RPBE//r2SCAN+rVV10 predicts that the reaction Ga-O-H* + GaMe3 → Ga-O-GaMe2* + CH4 (next cycle's ligand exchange; following O-H* + GaMe3 → O-GaMe2* + CH4 and then O-GaMe2* + H2O → O-GaMe(OH)* + CH4 and then O-GaMe(OH)* + H2O → O-Ga(OH)2* + CH4; the grafted Ga is bonded to one O and one OH of the surface) on SiO₂(101) (α-cristobalite, 4.9 single silanols/nm²) (lateral cell size 1.63 nm²) (remark: r2SCAN+rVV10 missed its lab check on barriers; a higher saddle may lie on the way; a lower path may exist; the starting surface has a lower form) has a ΔE‡ relative to the adsorbed reactants of 0.98 eV, a transition-state energy relative to the separated reactants of 0.83 eV and an E(TS) − E(adsorbed products) of 1.61 eV.
HSE06-D3(BJ)//r2SCAN+rVV10 with a ωB97M-V cluster correction gives the etch step Br2(g) → Br (on a further Ge and a further Ge) + Br (on a further H), with the surface's Ge-Ge and Ge-H parted, which frees HBr (the first reaction of Br2 near the Ge-Ge back bond of (*Ge)(*GeH)2GeH) on (110) surface of germanium with every outermost atom terminated by a single hydrogen atom (1.36 nm² slab model) (remark: r2SCAN+rVV10 missed its lab check on barriers; another bond may react more easily) a reaction barrier measured from the adsorbed initial state of 1.09 eV, a transition-state energy relative to the separated reactants of 0.96 eV and a reverse activation energy of 1.39 eV.
HSE06-D3(BJ)//r2SCAN+rVV10 gives the etch step (*N)3Si(NH2) + HF(g) + NH3(g) → (*N)3SiF + NH3(g) + NH3(g) (HF replacing NH2, with NH3 as the proton's relay) on a-Si₃N₄ surface at coverages of 4.3 nm⁻² for NH₂ and 4.3 nm⁻² for NH (Si center with Si-N distances of 1.73, 1.73, 1.79 and 1.79 Å before reaction, 1.73 Å bond cleaved, 1.16 nm² simulation cell) (remark: r2SCAN+rVV10 missed its lab check on barriers; a proton is already shared or passed in the adsorbed state; its edge-sharing tetrahedra may be unusually reactive; one patch of a glass that a learned potential made; one site of one small amorphous model; the surface is metastable, as it has a lower form) a reaction barrier measured from the adsorbed initial state of 1.22 eV and an overall energy barrier (largest increase from any state to a subsequent one, including desorption) of 1.22 eV.
rev-vdW-DF2//r2SCAN+rVV10 predicts that the reaction H2O(g) → OH* + H* (dissociative adsorption; OH goes to the Ga atom and H to the As atom) at two bonded surface atoms (bare Ga and bare As) on clean (110)-oriented GaAs surface (lateral cell area of 1.35 nm²) (remark: r2SCAN+rVV10 missed its lab check on barriers) has an activation energy with respect to the adsorbed reactant of 1.44 eV, a transition-state energy relative to the separated reactants of 0.65 eV and a reverse activation energy of 0.56 eV.
HSE06-D3(BJ)//r2SCAN+rVV10 with a ωB97M-V cluster correction gives the etch step (*GeH)(*Si)2Si(OH) + HF(g) → (*GeH)(*Si)2SiF + H2O(g) (HF replacing OH) on (100) surface of Si₀.₅Ge₀.₅ whose dimers each carry OH on silicon and H on germanium, on alternate sides of the row (reacting Si initially bonded to O (1.66 Å), Si (2.35 Å), Si (2.36 Å) and Ge (2.47 Å), breaking the 1.66 Å bond, cell area 1.22 nm²) (remark: r2SCAN+rVV10 missed its lab check on barriers; one random arrangement of the alloy) a reaction barrier measured from the adsorbed initial state of 1.17 eV, a transition-state energy relative to the separated reactants of 0.54 eV and an E(TS) − E(adsorbed products) of 1.36 eV.
rev-vdW-DF2//r2SCAN+rVV10 predicts that the reaction Si-H* + Al(acac)3 → Si-Al(acac)2* + Hacac (ligand exchange on a hydrogen-ended surface) on Si(100)-2×1 fully terminated by H–Si–Si–H dimers (lateral cell size 1.18 nm²) (remark: not checked against measurements; crowded by its periodic images) has a ΔE‡ relative to the adsorbed reactants of 2.26 eV, a transition-state energy relative to the separated reactants of 1.57 eV and an E(TS) − E(adsorbed products) of 0.20 eV.